## Fe₂Co₂Al₇(010) (space group #12), 11.1 Å thick
HSE06 hybrid DFT results
net moment: 0.63 μB/atom

## RhCo (space group P2/m), (001) surface, 18.9 Å film
DFT (PBEsol) results
net moment: 1.04 μB/atom

## CrPS₃Te (space group #12), free-standing 2D crystal, layer count 1
HISS results
net moment: 0.50 μB/atom

## MoRu₂Ni, (100) thin film, t_film ≈ 8 Å, surface ∥ parent {11-20}_hex, Co replacing the outermost Ni
DFT (PBEsol) results
net moment: 0.15 μB/atom

## Mn₂CoO₆ (space group #162), free-standing 2D crystal, layer count 1
HSE03 results
net moment: 0.78 μB/atom

## Co₂Al₃(001) (space group #139), 14.1 Å thick
DFT-LDA results
net moment: 0.24 μB/atom

## Mn2FeCo, (11-20) film, about 7 Å thick, with Ti for the outermost Mn
DFT (PBEsol) results
remark: doubtful
net moment: 0.77 μB/atom

## La₂Mn₅B₄ (space group #69)
DFT (PBEsol) results
net moment: 0.78 μB/atom

## NpNi₂Ge₂(100) (space group #139), 6.0 Å thick
SOGGA results
remark: not the ground state
net moment: 0.81 μB/atom

## CaFeO2Cl (space group C2/m), (100) surface, 18.7 Å film
r2SCAN meta-GGA results
remark: not the ground state
net moment: 0.90 μB/atom

## Mn₆Fe₆CoNi₂ (space group #8)
HISS results
net moment: 2.05 μB/atom

## CrAl₈ (space group #139)
r2SCAN+rVV10 results
net moment: 0.34 μB/atom

## IrCoNiAl₃(010) (space group #38), 6.2 Å thick
HSE06 hybrid DFT results
net moment: 0.24 μB/atom

## Mg₂MnI₆ (space group #162), free-standing 2D crystal, 2-layer stack
r2SCAN meta-GGA results
net moment: 0.56 μB/atom

## Fe₂Ir (space group #12)
DFT (PBEsol) results
remark: doubtful: it relaxed to a cell whose proportions differ from the given one's by over 8%
net moment: 1.52 μB/atom

## MnPdGa₂(110) (space group #123), 5.9 Å thick
HSE06 hybrid DFT results
net moment: 0.96 μB/atom

## CrRh₂Co(100) (space group #139), 5.6 Å thick
DFT (PBEsol) results
remark: doubtful
net moment: 0.51 μB/atom

## Co₄InO₈(001) (space group #216), 4.1 Å thick
DFT (PBEsol) results
net moment: 0.08 μB/atom

## Nb₄CrN₅(001) (space group #87), 4.3 Å thick
DFT (PBEsol) results
net moment: 0.30 μB/atom

## FeCoGa (space group I4mm), (100) surface, 5.7 Å film
HSE12s results
net moment: 1.65 μB/atom

## Fe₅Ir(100) (space group #65), 4.0 Å thick
PBEsol+SOC results
net moment: 2.35 μB/atom

## MgV₄S₈ (space group #216)
DFT-LDA results
net moment: 0.37 μB/atom

## K₂MnI₅(100) (space group #107), 4.2 Å thick
r2SCAN meta-GGA results
net moment: 0.50 μB/atom

## double perovskite La₂NiPtO₆(010), 11.3 Å thick
HSE12s results
net moment: 0.10 μB/atom